Task: estimate the transition-state theory on r2SCAN+rVV10 result for the reaction Hf(NMe2)4 → C8H23HfN4* + H* (by C-H scission; Hf(NMe2)4 = tetrakis(dimethylamido)hafnium) at a full inhibitor layer of butanethiol (bound by BuSH → C4H9S* + ½ H2; 5.9 per nm²), less one molecule per cell, on pristine Mo(110) (1.54 nm² cell, gas at 10 Pa) (remark: not checked against measurements; a higher saddle may lie on the way; an unconfirmed saddle; with estimated vibrations).
Answer: Arrhenius activation energy of the reaction from the adsorbed state (250 °C) 2.38 eV, log10 of the prefactor of the reaction from the adsorbed state in s⁻¹ (250 °C) 9.1, log10 of the rate constant of the reaction from the adsorbed state in s⁻¹ (250 °C) -13.8 and log10 of the reaction probability per collision (250 °C) -28.5

Q: What does r2SCAN-D4//ωB97X-D3(BJ) give for the removal of one hydrogen atom from an isolated C2F5CH2OH molecule to leave CF3CF2CHOH (parent molecule: 2,2,3,3,3-pentafluoro-1-propanol) (remark: not checked against measurements)?
A: The bond dissociation energy at 0 K is 3.77 eV.

Q: What does RPBE//rev-vdW-DF2 give for Ru(CH3C(O)CHC(CH2)O)(acac) adsorbed on Ru(0001) (acac: acetylacetonate) (remark: the same calculation in rev-vdW-DF2 missed its lab check)?
A: The formation energy (against Ru(s), CH4(g), H2O(g) and H2(g)) is 13.98 eV.

Q: What does optB88-vdW on rev-vdW-DF2 geometries give for an ordered monolayer of the carboxylic acid C3H6O2 (R-COOH → RCOO* + ½ H2, R = ethyl) on clean copper (100) surface (4.51 molecules per nm², 2 per cell) (remark: not checked against measurements; noisy by about 0.05 eV)?
A: The work function of the uncoated surface is 4.83 eV.

Task: estimate the r2SCAN result for an O atom (neighbours Ga at 1.94 Å (which has 5 O), Zn at 2.01 Å (4 O), In at 2.06 Å (4 O); 2.79 Å from the defect) at an O vacancy (charge 0; the missing O was bonded to 1 Ga and 2 Zn; nearest metals Ga at 1.4 Å, Zn at 1.8 Å, Zn at 1.9 Å, Ga at 2.9 Å and Ga at 3.0 Å) in InGaZnO4 quenched into the amorphous state at 3 K ps⁻¹ (remark: not checked against measurements; a learned potential made the glass; with the core hole its sign may differ).
Answer: initial-state O 1s binding-energy shift (relative to its element's mean in the defect-free film) -0.53 eV and initial-state O 1s binding-energy shift (relative to the same atom without the defect) -0.52 eV

Q: What does RPA+rSE@PBEsol//r2SCAN+rVV10 give for clean beta-phase Ga2O3(010) substrate after HfCl4 adsorption (coverage 0.73 per nm², intact) (remark: not checked against measurements; the surface is metastable, as it has a lower form; at best metastable, as a reacted form is lower in r2SCAN+rVV10; a bond of the surface opens)?
A: The adsorption energy (negative if bound) is -3.83 eV.

Q: What does HSE06 ΔSCF on r2SCAN+rVV10 geometries give for a C atom (in C9H17HfN2; bonded to H, 2 C and Hf; one of 5 alike) of the adsorbed product of the step N-H* + HfCp(NMe2)3 → N-Hf(C5H5)(NMe2)2* + HNMe2 on (0001)-oriented β-Si3N4 with surface concentrations of 6.0 × 10¹⁴ NH2/cm² and 6.0 × 10¹⁴ NH/cm² (coverage 0.67 per nm²) (remark: not checked against measurements; the product may have lower forms)?
A: The core-level C 1s binding-energy shift (relative to C bonded to H, 2 C and Hf in gaseous HfCp(NMe2)3) is -0.92 eV.

Task: estimate the HSE06 on r2SCAN+rVV10 geometries result for a free-standing (001) slab of nonpolar orthorhombic (Pbcn) HfO2 with 6 cation layers (indexed on a 4.9 × 5.7 × 5.2 Å cell, with 1 H2O taken up on each face per 28 Å² cell) (remark: not checked against measurements; sensitive to the arrangement of H; the k-mesh can miss a band edge).
Answer: electron affinity (from the bulk band edge, mean of both faces) 1.04 eV

Q: What does LDA give for cubic zinc-blende AlN with 25% of the cations substituted by Y (stress-free, one quasi-random Al36Y12N48 cell) (remark: not checked against measurements)?
A: The lattice constant a is 4.547 Å.

Task: estimate the a collision-limit estimate on r2SCAN-D4//PBE0-D3(BJ) result for the gas-phase reaction ScCp3 → ScCp2 + Cp (remark: not checked against measurements).
Answer: log10 of an upper bound on the high-pressure rate constant in s⁻¹ (200 °C) -10.4, log10 of an upper bound on the high-pressure rate constant in s⁻¹ (300 °C) -4.9 and log10 of an upper bound on the high-pressure rate constant in s⁻¹ (400 °C) -1.1

Q: What does r2SCAN on HSE06 geometries give for the fluorine-tin pair (F_O–Sn_Si) in quartz (SiO2) in #154 (charge 0, spin 1/2, about C1 symmetry, nucleus: Si with 4 O at 1.59 to 1.62 Å, 3.31 Å from the atom with the most spin) (remark: the isotropic part lacks core polarization)?
A: The isotropic ²⁹Si hyperfine coupling a is -6.24 MHz and the axial ²⁹Si hyperfine coupling b (A∥ = a + 2b) is -1.35 MHz.

Task: estimate the r2SCAN result for one added water molecule (whole or as two hydroxyls) in amorphous In-Ga-Zn oxide (In:Ga:Zn = 5:1:6) (at a site beside a void where it rests at charge 0 as two hydroxyls, with O bonded to Zn at 2.06 Å, In at 2.23 Å, In at 2.42 Å, and O bonded to Zn at 1.93 Å, Zn at 1.98 Å, Zn at 2.13 Å) (remark: a learned potential made the glass; not checked against measurements, and a related check on crystals missed; one site in one model).
Answer: energy as two hydroxyls less that as the whole molecule -1.04 eV